Calculated properties

## (101) surface of α-cristobalite SiO2 with a single-silanol density of 4.9 nm⁻², N atom (in a molecule with no bond to the surface; bonded to 2 C and Si; accepting an H bond from O) of intact adsorbed SiMe3(NEt2), at a coverage of 0.61/nm²
r2SCAN ΔSCF on r2SCAN+rVV10 geometries results
remark: not checked against measurements
core-level N 1s binding-energy shift (relative to N bonded to 2 C and Si in gaseous SiMe3(NEt2)): 0.59 eV
initial-state part of the N 1s shift (relative to N bonded to 2 C and Si in gaseous SiMe3(NEt2)): 1.32 eV
final-state (screening) part of the N 1s shift (relative to N bonded to 2 C and Si in gaseous SiMe3(NEt2)): -0.73 eV